DFT results

Calculations on substitutional hafnium on the scandium site in Sc3MoO6 (R-3, #148) (1 in 12) with PBEsol (remark: doubtful: two programs disagree under PBEsol) yield a total spin magnetic moment of the cell of 11 μB. Calculations on Ag2Se2S (C2/m, #12) with SG4 yield a N(E) within ~0.4 eV of E_F of 0.377 states/eV per atom. With HSE06, we obtain for WPt3Cu2 (P4/mmm) a N(E) within ~0.2 eV of E_F of 0.368 states/eV per atom. Calculations on substitutional tin on the antimony site in Sc4CuC2Sb (P-6m2, #187) (1 in 4) with r²SCAN+rVV10 (remark: doubtful: the cells may differ in a second way, such as a distortion that only some of them made, so their differences needn't come from the stated change) yield a ΔE_sub of 0.19 eV. Calculations on TaMo3Ir8Co4 (Cm) with r²SCAN+rVV10 (remark: doubtful: it includes the strain energy of another functional's geometry) yield a ΔH_f of -0.26 eV/atom. Calculations on ZrFeCo4 (F-43m) with SOGGA11 yield a N(E) within ~0.4 eV of E_F of 1.363 states/eV per atom, a spin polarization near the Fermi level of -59.93 % and a largest atomic spin magnetic moment of 2.748 μB. With PBEsol, we obtain for the (010) facet of Ca2ZrO4 (Pbam, #55) (14.7 Å film) an ionisation energy of 4.94 eV. With TM, we obtain for a neutral manganese vacancy in TiMnFe4 (F-43m, #216) (24-atom cell) (remark: doubtful) a N(E) within ~0.4 eV of E_F of 0.863 states/eV per atom, a spin polarization near the Fermi level of 13.58 %, a total spin magnetic moment of the cell of 34.99 μB and a largest atomic spin magnetic moment of 3.310 μB. Calculations on the (100) facet of Fr2RbNbTe4 (I-42m, #121) (18.4 Å film) with BEEF-vdW (remark: doubtful: the cells may differ in a second way, such as a distortion that only some of them made, so their differences needn't come from the stated change) yield a CBM depth below vacuum of 3.76 eV. With HSE06, we obtain for a (001) film of Ir2In5 (about 11 Å thick, with Zn for the outermost In) a theoretical E_gap of 0.00 eV. With r²SCAN, we obtain for Y3GaN (Cmcm, #63) a N(E) within ~0.4 eV of E_F of 0.630 states/eV per atom. Calculations on PbSn3Te4 (Cmmm, #65) with PET-OMAD-S (machine-learned potential) yield a ΔH_f of -0.31 eV/atom. Calculations on RuCo2PtAl4 (P4/mmm) with PET-OMat-S (machine-learned potential) yield an average volume per atom of 12.9 Å3/atom. With HSE06, we obtain for the (101) surface of AcZnAsO (P4/nmm) (7.6 Å film) a surface energy per unit area of 0.76 J/m^2. Calculations on Mg2Cd5HgTe8 (Cm) with r²SCAN yield a unit-cell parameter a of 16.02 Å, a length of lattice vector b of 9.240 Å, a lattice parameter c of 8.005 Å and a ∠(a, c) of the conventional cell of 109.5 deg. With PBEsol, we obtain for the (110) facet of MgRhCuSn (F-43m, #216) (8.9 Å film) a N(E) within ~0.2 eV of E_F of 0.433 states/eV per atom.